Calculated properties

We ran MACE-MPA-0+D3(BJ) (machine-learned potential) on wurtzite CdS (P6_3mc, hexagonal) and found that its minimum optical phonon frequency ω_min at the Γ point (imaginary modes negative) is 32.56 cm⁻¹. We ran PBE on MgCo6Ge6 (P6/mmm, hexagonal) and found that its density of states N(E) averaged over approximately E_F ± 0.4 eV is 0.545 states/eV per atom.